Compound	Symmetry	System	Method	Remark	Result	observed
orthorhombic InSc2LuN4	No. 47	-	PET-OMat-S (machine-learned potential)	-	bulk modulus 182 GPa	-
MnAl	P4/mmm	at 5 GPa	DFT-PBEsol	-	near-Fermi-level density of states (DOS, window half-width ≈ 0.2 eV) 0.980 states/eV per atom; average Fermi velocity 2.797 10⁵ m/s; spin polarisation in the vicinity of the Fermi level -82.57 %; largest local magnetic moment (spin contribution) 1.795 μB	MnAl (τ, P4/mmm) at ambient pressure: ordered moment = 1.94 μB (for Mn)
rhombohedral Ra4As3PH4	No. 160	-	PET-MAD-S 1.6 (machine-learned potential)	-	ω_max(Γ) of the simulation cell 2175 cm^-1; energy relative to the composition-weighted average of RaAsH and RaPH in their R3m forms 4.456 meV/atom	-
monoclinic ordered Mg0.25Cd0.25Zn0.5Te0.25Se0.75	No. 8	-	DFT-r2SCAN	-	static dielectric constant ε0 9.3	-
tetragonal AlZnBa2	No. 123	-	DFT-r2SCAN	-	in-plane ρλ product 27.86 10⁻¹⁶ Ω m²; ρ0 × λ (∥ c) 14.53 10⁻¹⁶ Ω m²	-
orthorhombic Co3Ba2S5	No. 65	-	MACE-MPA-0 (machine-learned potential)	not the ground state; doubtful: it relaxed to a cell whose proportions differ from the given one's by over 8%	lowest zone-center optical phonon frequency (negative if imaginary) -35.71 cm^-1	-
BaCd2	Fd-3m	-	HISS	-	computed band gap 0.00 eV	-
Ga5P3As2	Imm2	-	DFT-r2SCAN	without LO-TO splitting	top zone-centre optical mode 376 cm^-1	-